beta-Si3N4 in P63/m, (C_Si–Hf_Si) defect complex, charge +1, spin 1/2, about C1 symmetry, nucleus: N with 2 Si at 1.70 to 1.71 Å and 1 Hf at 1.99 Å, 2.67 Å from the atom with the most spin by DFT-HSE06 (remark: the sign means little, as η is near 1) → quadrupole coupling eQVzz/h of ¹⁴N 1.09 MHz, field-gradient asymmetry η 0.99
AlN, (Ge_Al–V_N) defect complex, charge +1, spin 1/2, about Cs symmetry, nucleus: N with 3 Al at 1.90 to 1.92 Å and 1 Ge at 1.93 Å, 1.93 Å from the atom with the most spin, mean of 2 alike by r2SCAN on HSE06 geometries → quadrupole coupling eQVzz/h of ¹⁴N 1.80 MHz, net spin on the atom (in its Voronoi cell) 0.049 electrons
h-BN, (Be_B–C_N) defect complex, at the measured lattice, charge +1, spin 1/2, about Cs symmetry, nucleus: N with 3 B at 1.44 to 1.45 Å, 2.48 Å from the atom with the most spin, mean of 2 alike by r2SCAN on HSE06 geometries → quadrupole coupling eQVzz/h of ¹⁴N -0.20 MHz, net spin on the atom (in its Voronoi cell) 0.027 electrons
monoclinic HfO2 in P21/c, (N_O–Sr_Hf) defect complex, charge +2, spin 1/2, on the O site with 3 Hf at a mean 2.08 Å, about C1 symmetry, nucleus: N with 2 O at 1.34 to 1.38 Å, 3 Hf at 2.44 to 2.91 Å and 1 Sr at 2.99 Å, part of the defect and with the most spin by r2SCAN on HSE06 geometries → quadrupole coupling eQVzz/h of ¹⁴N 5.09 MHz, net spin on the atom (in its Voronoi cell) 0.666 electrons